Crystal & System & Method & net unpaired spin on all silicon atoms combined [electrons] & net unpaired spin on all vanadium atoms combined [electrons] \\
\hline
Si & vanadium on a lattice site, charge -1, spin 1, about Td symmetry & r2SCAN on HSE06 geometries & -0.05 & 2.06 \\